Task: estimate the r2SCAN+rVV10 result for HF-covered InP(110) (2.0 HF/nm², initially bare) (lateral cell area of 1.47 nm²) (remark: a rebuilt layer, which a real surface needn't reach; from a provisional projection).
Answer: bond-averaged H-P ICOHP for added H atoms with P coordination number 1 -6.49 eV and ICOBI_avg (H–P) for added H with 1 H–P bonds 0.97